At the mBJ level, MgCdZn4O6 (Cm) shows an electron effective mass of 0.36 electron masses. At the r²SCAN level, fluorite TiO₂ (Fm-3m, no. 225) shows an electron effective mass of 0.82 electron masses. Measurements on TiO2 (anatase, I41/amd) find an electron mass of 1 m_e (smallest effective mass, slightly oxygen-deficient). According to PBE+D3(BJ), AlCuF₄ (Cmmm, no. 65) has an electron effective mass of 0.66 electron masses. According to PBEsol, CaCdMnO4 (I4mm) (remark: doubtful) has an electron effective mass of 0.39 electron masses. At the PBE level, a nanosheet of Sn₂MgO₃ shows an electron effective mass of 0.89 electron masses. According to r²SCAN, matlockite-type SrFCl has an electron effective mass of 0.54 electron masses. According to optB86b-vdW, Si₃CO₈ (C2/m, no. 12) has an electron effective mass of 1.92 electron masses. According to PBE, NbInBa₂O₆ (P4/mmm, no. 123) (remark: doubtful: the gap is so narrow that the bands may be inverted) has an electron effective mass of 0.46 electron masses. According to PBEsol, cubic SrZrO3 (Pm-3m) has an electron effective mass of 0.49 electron masses. At the PBE level, InScYN₃ (P3m1, no. 156) (applied [11-20]–[1-100] shear of +1.5%) (remark: doubtful) shows an electron effective mass of 0.47 electron masses. At the revPBE level, NbTaLi₂O₆ (R-3, no. 148) shows an electron effective mass of 0.63 electron masses. At the WC level, AlYO₃ (R32, no. 155) (ε_[1-100] = +2.4%, uniaxial) shows an electron effective mass of 0.47 electron masses. According to PBE, Ga₂Sc₃N₅ (R-3m, no. 166) has an electron effective mass of 0.45 electron masses. According to PBE+D3(BJ), Sc2SeTe2 (R3m) has an electron effective mass of 0.46 electron masses. According to PBEsol, Zr₂PbBaO₆ (Amm2, no. 38) (+1.5% biaxial strain parallel to (001)) has an electron effective mass of 0.82 electron masses. According to mBJ, Sc2In2AlN5 (C2/m) has an electron effective mass of 0.66 electron masses.